Calculated properties

With HSE06 on r2SCAN geometries, we obtain for an O atom (bonded to 2 In and 1 Ga; 3.77 Å from the defect) (the higher in coupling of 2 such) at interstitial H (charge +1; as a hydroxyl; nearest metals Ga at 2.3 Å, In at 2.7 Å, In at 2.8 Å, Ga at 2.8 Å and In at 3.0 Å) in amorphous form of InGaZnO4 (remark: such values missed their lab check; a learned potential made the glass) a quadrupole coupling C_Q of ¹⁷O of 6.01 MHz.

With CCSD(T)//ωB97X-D3(BJ), we obtain for the gas-phase dissociation MgH(NHMe) → MgH + NHMe (remark: not checked against measurements) a bond dissociation energy at 0 K of 3.28 eV.

Calculations on an O atom (in C7H6O; bonded to C, and to Si of the surface) of reacted benzaldehyde (inserted into a surface Si-N bond) on amorphous Si3N4 with areal densities of 4.3 × 10¹⁴ NH2/cm² and 4.3 × 10¹⁴ NH/cm² (coverage 0.86 per nm²) with r2SCAN+rVV10 (remark: one small patch, and a learned potential made the glass; the surface is metastable, as it has a lower form; other products may be lower) yield a bond length O-C of 1.41 Å, a bond length O-Si (to the surface) of 1.67 Å and a height above the adsorbate-free surface's top heavy atom of -0.9 Å.

With HSE06 hybrid DFT, we obtain for defect complex V_In + 2 H near the heterointerface of an amorphous HfO2 film on amorphous In3GaZn2O8 (3.2 Å into the amorphous In3GaZn2O8 from interface 1) (remark: one site in one model; not checked against measurements) a passivation reaction energy (negative if exothermic) exchanging atoms with H2 molecules (Fermi level at mid-gap of amorphous In3GaZn2O8) of -4.35 eV.

Calculations on an unsupported (100) nanosheet comprising 6 cationic layers of orthorhombic Pca21-Hf0.5Zr0.5O2 (polar axis c, Hf and Zr in alternate planes, at +1.5% biaxial strain, bare) with r2SCAN+rVV10 (remark: this method missed its lab check; it may have no barrier to the lower form; only metastable) yield a change from the bulk in the spacing between cation layers 1 and 2 (counted from the polarization's positive face) of 1.2 %, a change from the bulk in the spacing between cation layers 2 and 3 (counted from the polarization's positive face) of 1.0 %, a change from the bulk in the spacing between cation layers 3 and 4 (counted from the polarization's positive face) of 0.7 %, a change from the bulk in the spacing between cation layers 4 and 5 (counted from the polarization's positive face) of 1.0 % and a change from the bulk in the spacing between cation layers 5 and 6 (counted from the polarization's positive face) of 1.4 %.

With PBE0-D3(BJ), we obtain for the gas-phase reaction GaMe2(OEt) → GaMe(OEt) + Me (remark: not checked against measurements) a bond dissociation enthalpy at 298 K of 303.6 kJ/mol and a reaction entropy at 298 K and 1 bar of 162 J/(mol K).

Calculations on an O vacancy with 2 N in place of 2 O beside it near the interface of amorphous SiO2 on amorphous InGaZnO4 (model 2) (6.6 Å into the amorphous InGaZnO4 from interface 1) with TASK (remark: one site in one model; shallow levels aren't counted; the defect moves or rebonds away from this site; includes a wider rearrangement of the stack) yield a stable charge with the Fermi level at the VBM of amorphous InGaZnO4 of 4 e and a stable charge with the Fermi level at the CBM of amorphous InGaZnO4 of 0.00 e.

With r2SCAN meta-GGA, we obtain for Si3Ge (P-4m2) with As on 1.56% of the Ge sites (1.9×10²⁰ cm⁻³) (ordered alloy, periodic array of neutral dopants, at the undoped r2SCAN lattice, no spin-orbit coupling) (remark: not checked against measurements; the sampled k-points may miss some valleys) a Fermi level above the conduction band edge (undoped host with as many electrons in jellium) of 0.225 eV.

Calculations on the gas-phase reaction AlEt3(PH3) → AlEt3 + PH3 with a collision-limit estimate on ωB97M-V//PBE0-D3(BJ) (remark: not checked against measurements) yield a log10 of an upper bound on the high-pressure rate constant in s⁻¹ (200 °C) of 12.4.

With r2SCAN meta-GGA, we obtain for an In atom (bonded to 6 O; to 5 O without the defect; 3.93 Å from the defect) at interstitial H (charge -1; as H on metal; nearest metals In at 1.9 Å, In at 1.9 Å, Zn at 3.5 Å, Zn at 3.5 Å and In at 3.6 Å) in amorphous InGaZnO_x (In/Ga/Zn molar ratio 4/2/3) (remark: not checked against measurements; a learned potential made the glass; usually not the lowest form at this charge; includes a lasting rearrangement of the glass; without the cell's charged background, about 0.2 eV higher per unit of positive charge; with the core hole its sign may differ) an initial-state In 1s binding-energy shift (relative to its element's mean in the defect-free film) of -0.46 eV and an initial-state In 1s binding-energy shift (relative to the same atom without the defect) of -0.65 eV.

With r2SCAN+rVV10 on rescaled rev-vdW-DF2 geometries, we obtain for Al/Sc-terminated Al3Sc(111) with one outermost Al atom replaced by F (F relaxes off the site) (remark: the same calculation in rev-vdW-DF2 missed its lab check on pure metals) a substitution energy (F taken from gaseous HF minus ½ H2, Al returned to solid Al) of -1.29 eV and a segregation energy (from the like site 4.9 Å deep, negative if this site is favored) of -2.22 eV.

Calculations on the reaction [C5H5N]* + MoO2Cl2 → [C5H5N]·MoO2Cl2 at a full inhibitor layer of pyridine (bound by pyridine → pyridine*; 0.9 per nm²) on amorphous Al2O3 with 7.2 OH/nm² (1.11 nm² cell) with r2SCAN+rVV10 (remark: one patch of a glass that a learned potential made; the slab has a lower form) yield a reacting Mo-N distance at the transition state of 2.80 Å and a reacting N-Al distance at the transition state of 2.60 Å.